Computed values

Crystal  Symmetry  Case  Functional  Remark  Result
MgAg2MoSe4  I-4  -  HSE06  not the ground state  direction-averaged hole mass m_h (harmonic mean) 1.126 m₀; Hill shear modulus 12.84 GPa; isotropic Young's modulus in the Voigt–Reuss–Hill (VRH) scheme 35.40 GPa; c11 61.16 GPa; c12 41.85 GPa; c13 43.14 GPa
Ca2AgBiTe4  P2/m  -  r2SCAN  -  direction-averaged hole mass m_h (harmonic mean) 0.348 m₀; Hill shear modulus 21.05 GPa; isotropic Young's modulus in the Voigt–Reuss–Hill (VRH) scheme 54.49 GPa; Poisson's ratio from the Hill-averaged bulk and shear moduli 0.295; aggregate compressional wave velocity V_P 3.481 km/s
SnC2O4  C2/c  -0.5% biaxial strain in the (001) plane  vdW-DF-cx  doubtful  direction-averaged hole mass m_h (harmonic mean) 1.386 m₀
Ge2TeS3  C2  -0.5% uniaxial strain along [010]  revTPSS  doubtful  direction-averaged hole mass m_h (harmonic mean) 0.694 m₀
CdSnO2  Pmn21  -  r2SCAN  doubtful  direction-averaged hole mass m_h (harmonic mean) 0.791 m₀
Sb2O3  P6_3mc  -  r2SCAN  -  direction-averaged hole mass m_h (harmonic mean) 0.911 m₀
C6H18Cl4P2Si  P2_1/c  at 0.5 GPa  r²SCAN+rVV10  doubtful  direction-averaged hole mass m_h (harmonic mean) 3.681 m₀
GaAl4As2Sb3  I-4m2  -  PBEsol  -  direction-averaged hole mass m_h (harmonic mean) 0.164 m₀; Hill shear modulus 32.09 GPa; isotropic Young's modulus in the Voigt–Reuss–Hill (VRH) scheme 81.53 GPa; c11 108.1 GPa; c12 25.05 GPa
Ag2ScAlSTe3  P1  on the lattice of Ag2AlGaSTe3  r2SCAN  -  direction-averaged hole mass m_h (harmonic mean) 0.846 m₀
MgInGaTe4  I-4  -  r2SCAN  -  direction-averaged hole mass m_h (harmonic mean) 0.300 m₀
SnBr2  Pnma  +3% uniaxial strain along [001]  rSCAN  -  direction-averaged hole mass m_h (harmonic mean) 1.585 m₀
BiOF  R-3m  +3% shear strain between [1-100] and [0001]  rVV10  doubtful  direction-averaged hole mass m_h (harmonic mean) 1.661 m₀
C20H28Cl2O4  P2_1/c  -  r²SCAN+D3(BJ)  doubtful  direction-averaged hole mass m_h (harmonic mean) 5.489 m₀
Ba4PbO5  I4/m  -  rSCAN  doubtful  direction-averaged hole mass m_h (harmonic mean) 0.854 m₀
YLuC3N6  Cm  -  r2SCAN  doubtful  direction-averaged hole mass m_h (harmonic mean) 1.496 m₀
Ag2BiGaSe4  P-1  P-1 order  WC  -  direction-averaged hole mass m_h (harmonic mean) 0.629 m₀
Ba3ZrTi2O9  Pmm2  +3% biaxial strain in the (010) plane, other dimensions held  PBEsol  doubtful  direction-averaged hole mass m_h (harmonic mean) 1.382 m₀
Pb2CaB2Se6  C2/m  -  LDA  -  direction-averaged hole mass m_h (harmonic mean) 0.738 m₀
HgSnSeTe  P6_3mc  -  vdW-DF  -  direction-averaged hole mass m_h (harmonic mean) 0.326 m₀
Be2Cd3SSe4  I-4m2  -3% biaxial strain in the (001) plane  mBJ  doubtful  direction-averaged hole mass m_h (harmonic mean) 0.482 m₀
Ruddlesden-Popper Sr2TiO4  I4/mmm  -  PBEsol  -  direction-averaged hole mass m_h (harmonic mean) 1.437 m₀
Li2AlH5  P4/mmm  -  r²SCAN+SOC  -  direction-averaged hole mass m_h (harmonic mean) 0.798 m₀
CBr2OS  P2_1/c  -  vdW-DF2  -  direction-averaged hole mass m_h (harmonic mean) 3.083 m₀
CaF2  Fm-3m  -  mBJ  -  direction-averaged hole mass m_h (harmonic mean) 2.333 m₀
HgZn2Te3  Imm2  -  AM05  -  direction-averaged hole mass m_h (harmonic mean) 0.120 m₀; Hill shear modulus 17.97 GPa; isotropic Young's modulus in the Voigt–Reuss–Hill (VRH) scheme 46.99 GPa; Poisson's ratio from the Hill-averaged bulk and shear moduli 0.307; aggregate compressional wave velocity V_P 3.205 km/s
AgAlGeSe4  I-4  -  mBEEF  -  direction-averaged hole mass m_h (harmonic mean) 1.273 m₀
Li2AuTaSe2S2  Fmm2  on the lattice of Li2AgTaSe2S2  r2SCAN  -  direction-averaged hole mass m_h (harmonic mean) 0.973 m₀
TiGe2SiO8  Cmmm  -  LAK  -  direction-averaged hole mass m_h (harmonic mean) 1.542 m₀
Rb2SrSn2Te4  C2/m  -  SG4  doubtful  direction-averaged hole mass m_h (harmonic mean) 0.549 m₀
CaTiPb2O6  P4mm  -  PBEsol  -  direction-averaged hole mass m_h (harmonic mean) 0.702 m₀
BiNS2F6  Cmmm  -  r²SCAN+D3(BJ)  doubtful: two programs disagree under rev-vdW-DF2  direction-averaged hole mass m_h (harmonic mean) 1.202 m₀
HgPbZn2S3Se  Cm  -  r²SCAN+rVV10  -  direction-averaged hole mass m_h (harmonic mean) 0.500 m₀